Nb2NiSi2 (space group Immm, no. 71)
functional: SCAN
density of states within about 0.2 eV of the Fermi energy: 0.262 states/eV per atom

trigonal BaSi2 (space group P-3m1), -1.2% uniaxial strain along [0001]
functional: r²SCAN
density of states within about 0.2 eV of the Fermi energy: 0.305 states/eV per atom
mean Fermi velocity ⟨vF⟩: 5.700 10⁵ m/s
total energy per atom referenced to zero strain: 1.039 meV per atom
tension-positive uniaxial stress: -0.848 GPa

A15 Nb3Rh
functional: LDA
density of states within about 0.2 eV of the Fermi energy: 0.805 states/eV per atom

Al2B3N4Sb (space group Imm2, no. 44)
functional: optB88-vdW
density of states within about 0.2 eV of the Fermi energy: 0.112 states/eV per atom

AlRhTa (space group Imma, no. 74), constrained to the TaCuAl lattice
functional: LDA
density of states within about 0.2 eV of the Fermi energy: 0.981 states/eV per atom

AgGaHf (space group P-6m2, no. 187), constrained to the HfPdGa lattice
functional: HSE
density of states within about 0.2 eV of the Fermi energy: 0.380 states/eV per atom
mean Fermi velocity ⟨vF⟩: 6.352 10⁵ m/s

Ir5Mn (space group Cmmm, no. 65)
functional: GGA-PBEsol
density of states within about 0.2 eV of the Fermi energy: 0.842 states/eV per atom
spin polarisation in the vicinity of the Fermi level: 23.20 %
Voigt–Reuss–Hill shear modulus: 223.5 GPa
Young's modulus (Voigt–Reuss–Hill average): 550.4 GPa
largest on-site spin moment: 2.307 μB
Voigt-Reuss-Hill Poisson ratio ν_VRH: 0.231

Hf3ScTi2 (space group P-62m, no. 189)
functional: LDA
density of states within about 0.2 eV of the Fermi energy: 0.891 states/eV per atom

GePtZn2 (space group P6_3/mmc, no. 194)
functional: HSE
density of states within about 0.2 eV of the Fermi energy: 0.151 states/eV per atom

Cu2Zn3 (space group P-3m1, no. 164), constrained to the Cu2Al3 lattice
functional: rSCAN
density of states within about 0.2 eV of the Fermi energy: 0.342 states/eV per atom

Ag2LaSb2Sr (space group P-3m1, no. 164)
functional: r²SCAN
density of states within about 0.2 eV of the Fermi energy: 0.356 states/eV per atom
free-carrier plasma energy averaged over all directions: 2.626 eV
basal-plane Drude plasma energy ħω_p: 3.072 eV
direction-averaged ρλ: 32.54 10⁻¹⁶ Ω m²
in-plane ρλ product: 24.47 10⁻¹⁶ Ω m²

FeLiSSe (space group I2_12_12_1, no. 24)
functional: AM05
remark: not the ground state; doubtful
density of states within about 0.2 eV of the Fermi energy: 0.797 states/eV per atom

InAlGa2N3As (space group Pm)
functional: r²SCAN
density of states within about 0.2 eV of the Fermi energy: 0.062 states/eV per atom

ordered YPd2Al0.5Ga1.5 (space group Amm2, no. 38)
functional: GGA-PBEsol
density of states within about 0.2 eV of the Fermi energy: 0.666 states/eV per atom

SrEuIr4Ge4 (space group Cmmm)
functional: r²SCAN
density of states within about 0.2 eV of the Fermi energy: 0.455 states/eV per atom
spin polarisation in the vicinity of the Fermi level: 47.28 %
Voigt–Reuss–Hill shear modulus: 76.82 GPa
Young's modulus (Voigt–Reuss–Hill average): 188.3 GPa
largest on-site spin moment: 6.815 μB
Voigt-Reuss-Hill Poisson ratio ν_VRH: 0.226

CaPt3B (space group P4mm)
functional: GGA-PBEsol
density of states within about 0.2 eV of the Fermi energy: 0.335 states/eV per atom
Voigt–Reuss–Hill shear modulus: 38.80 GPa
Young's modulus (Voigt–Reuss–Hill average): 108.5 GPa
c11: 249.0 GPa
c12: 145.2 GPa
c13: 143.8 GPa

Al2BGaSb4 (space group R3m, no. 160)
functional: WC
density of states within about 0.2 eV of the Fermi energy: 0.034 states/eV per atom

NbReS3Se (space group P3m1)
functional: r²SCAN+rVV10
density of states within about 0.2 eV of the Fermi energy: 0.696 states/eV per atom

AlB4Mo (space group P6/mmm, no. 191)
functional: OFR2
density of states within about 0.2 eV of the Fermi energy: 0.384 states/eV per atom

alpha-Sn (space group Fd-3m, no. 227), +4.5% [110]/[001] shear strain
functional: HSE12s
density of states within about 0.2 eV of the Fermi energy: 0.026 states/eV per atom

CNTi2 (space group Pmma, no. 51)
functional: rev-vdW-DF2
density of states within about 0.2 eV of the Fermi energy: 0.438 states/eV per atom

HfNb (space group Cmmm)
functional: LDA (VWN)
density of states within about 0.2 eV of the Fermi energy: 1.612 states/eV per atom
mean Fermi velocity ⟨vF⟩: 4.290 10⁵ m/s

Pt2ScZn3 (space group P6/mmm, no. 191), ε_biax = +0.5% in the (0001) plane
functional: HSE
density of states within about 0.2 eV of the Fermi energy: 0.498 states/eV per atom
total energy per atom referenced to zero strain: 0.489 meV per atom
avg. in-plane stress (+ = tension): 0.972 GPa

Y2S (space group P63mc), on the lattice of Sc2S
functional: HSE
density of states within about 0.2 eV of the Fermi energy: 0.462 states/eV per atom